First-principles data

WSiC2 (P63mc), -1.5% uniaxial strain along [0001]
functional: DFT-PBEsol
DOS within ~0.2 eV of E_F: 0.475 states/eV per atom

SmLaCrGa6 (F-43m)
functional: DFT-PBE
DOS within ~0.2 eV of E_F: 1.256 states/eV per atom
spin polarisation of the electronic states near the Fermi level: 68.53 %
maximum local spin moment: 5.337 Bohr magnetons

PbC (R-3m)
functional: DFT-PBEsol
DOS within ~0.2 eV of E_F: 0.344 states/eV per atom
⟨v_F⟩: 7.651 10⁵ m/s

CSi9 (Cm), -3.6% uniaxial strain along [001], other dimensions held
functional: rSCAN
remark: doubtful
DOS within ~0.2 eV of E_F: 0.025 states/eV per atom

C15 ZrMo2, -0.8% biaxial strain in the (001) plane
functional: DFT-PBEsol
DOS within ~0.2 eV of E_F: 0.544 states/eV per atom
strain-induced change in total energy: 1.792 meV/atom
⟨σ_∥⟩ (tension positive): -1.990 GPa

InGaAsBi (Pmm2), +2.4% biaxial strain in the (100) plane, other dimensions held
functional: DFT-PBE
DOS within ~0.2 eV of E_F: 0.156 states/eV per atom
strain-induced change in total energy: 9.762 meV/atom
⟨σ_∥⟩ (tension positive): 1.950 GPa

GaGe2SbTe5 (P3m1), +1.5% biaxial strain in the (0001) plane, other dimensions held
functional: rVV10
DOS within ~0.2 eV of E_F: 0.335 states/eV per atom
strain-induced change in total energy: 3.763 meV/atom
⟨σ_∥⟩ (tension positive): 1.312 GPa

CrMnP2S6 (C2), +0.5% biaxial strain in the (001) plane
functional: vdW-DF
DOS within ~0.2 eV of E_F: 0.443 states/eV per atom
spin polarisation of the electronic states near the Fermi level: 50.33 %
maximum local spin moment: 4.279 Bohr magnetons
strain-induced change in total energy: 0.413 meV/atom
⟨σ_∥⟩ (tension positive): 0.614 GPa

TaCrMoC3 (P3m1), -2% biaxial strain in the (0001) plane
functional: DFT-r2SCAN
DOS within ~0.2 eV of E_F: 0.444 states/eV per atom
spin polarisation of the electronic states near the Fermi level: 13.34 %
maximum local spin moment: 1.975 Bohr magnetons

Co3NiPt4 (Im-3m), on the lattice of Co3NiFe4
functional: DFT-PBE
DOS within ~0.2 eV of E_F: 1.900 states/eV per atom
spin polarisation of the electronic states near the Fermi level: -46.93 %
maximum local spin moment: 1.436 Bohr magnetons

Cu5Ge2 (R-3m)
functional: DFT-PBEsol
DOS within ~0.2 eV of E_F: 0.311 states/eV per atom

LaPdGa2 (Cmmm)
functional: DFT-PBE
DOS within ~0.2 eV of E_F: 0.629 states/eV per atom

MoCo (P4/mmm)
functional: DFT-r2SCAN
remark: doubtful
DOS within ~0.2 eV of E_F: 0.553 states/eV per atom

TaNbV3Mn (R3m), -1% biaxial strain in the (0001) plane
functional: WC
DOS within ~0.2 eV of E_F: 0.496 states/eV per atom

Pt2PdNiSi4 (Pm), -1.5% biaxial strain in the (010) plane, other dimensions held
functional: DFT (LDA)
DOS within ~0.2 eV of E_F: 0.246 states/eV per atom
strain-induced change in total energy: 8.683 meV/atom
⟨σ_∥⟩ (tension positive): -6.995 GPa

Sb (Pm-3m)
functional: DFT-PBE
remark: doubtful
DOS within ~0.2 eV of E_F: 0.518 states/eV per atom

Mn3FeGe4 (R3), at 4 GPa
functional: DFT-r2SCAN
DOS within ~0.2 eV of E_F: 0.432 states/eV per atom
spin polarisation of the electronic states near the Fermi level: -12.18 %
maximum local spin moment: 2.672 Bohr magnetons

KLaSn2Se6 (P4/mmm)
functional: DFT-PBEsol
DOS within ~0.2 eV of E_F: 0.298 states/eV per atom

FeCoPdNi (Pmmm)
functional: DFT-PBE
DOS within ~0.2 eV of E_F: 0.723 states/eV per atom
⟨v_F⟩: 3.449 10⁵ m/s
spin polarisation of the electronic states near the Fermi level: -59.34 %
maximum local spin moment: 2.917 Bohr magnetons

SnBiSbSe4 (R3m), -2% uniaxial strain along [0001]
functional: WC
DOS within ~0.2 eV of E_F: 0.347 states/eV per atom

IrTe2 (P-3m1), +2.25% uniaxial strain along [11-20]
functional: LDA (VWN)
DOS within ~0.2 eV of E_F: 0.573 states/eV per atom
⟨v_F⟩: 5.933 10⁵ m/s

HfVWC2 (R3m)
functional: DFT-PBE
DOS within ~0.2 eV of E_F: 0.319 states/eV per atom

AgCuNiAl (F-43m)
functional: DFT-r2SCAN
DOS within ~0.2 eV of E_F: 0.396 states/eV per atom
⟨v_F⟩: 8.548 10⁵ m/s

ZrNiP (P-62m)
functional: PW91
DOS within ~0.2 eV of E_F: 0.744 states/eV per atom

Zr2HfCN2 (I4/mmm)
functional: DFT-PBEsol
DOS within ~0.2 eV of E_F: 0.254 states/eV per atom
G_Hill: 180.7 GPa
polycrystalline Young's modulus (Hill): 441.4 GPa
elastic constant C11: 498.9 GPa
elastic constant C12: 194.1 GPa
elastic constant C13: 110.6 GPa

Ga4S3Te3 (Immm), at 2 GPa
functional: PBE+D3(BJ)
DOS within ~0.2 eV of E_F: 0.368 states/eV per atom

ordered In0.25Al0.75Sb (Pmm2), on the lattice of GaAl3Sb4
functional: DFT-PBEsol
DOS within ~0.2 eV of E_F: 0.603 states/eV per atom

AuBiH4 (Cmmm), at 2 GPa
functional: optB88-vdW
DOS within ~0.2 eV of E_F: 0.229 states/eV per atom

Hf2Pd3AlCl2 (I-4m2)
functional: DFT-r2SCAN
DOS within ~0.2 eV of E_F: 0.380 states/eV per atom

InBi (P4/mmm)
functional: TPSS
DOS within ~0.2 eV of E_F: 0.536 states/eV per atom
⟨v_F⟩: 9.694 10⁵ m/s

ScZnTlC2 (P-4m2)
functional: RPBE
remark: doubtful
DOS within ~0.2 eV of E_F: 0.266 states/eV per atom

Zr3Se4Te2, sheet, on the lattice of Pt3Se4Te2
functional: rev-vdW-DF2
DOS within ~0.2 eV of E_F: 0.169 states/eV per atom